We ran r2SCAN+rVV10 on LaY2P3 (space group P63/mcm) and found that its average volume per atom is 25.1 Å^3/atom.

We ran DFT-r2SCAN on the (116) surface of BeSnP2 (space group I-42d) and found that its surface formation energy is 1.07 J m-2.

We ran DFT-r2SCAN on BaGa2MoS6 (space group P21) and found that its magnetic moment per atom is 0.00 Bohr magnetons per atom.

We ran DFT-r2SCAN on Ag2HfSiO5 (space group Pm) and found that its magnetic moment per atom is 0.00 Bohr magnetons per atom.

When ZrSiSe4 (space group P21/c) is calculated with r2SCAN+rVV10, the computed electronic band gap is 0.68 eV.

When Pb2Cu2O7 (space group Fd-3m) is calculated with r2SCAN+U, the magnetic moment per atom is 0.00 Bohr magnetons per atom.

When SrCu2F6 (space group C2/c) is calculated with DFT-r2SCAN, the E_f is -2.62 eV per atom.

When TiIr2O6 (space group Cmmm) is calculated with DFT-r2SCAN, the ρ is 9.21 g/cc, the formation energy with respect to competing phases is 33 meV per atom, the atomization energy per atom is 5.71 eV per atom and the electronic DOS g(EF) is 0.39 per eV per atom.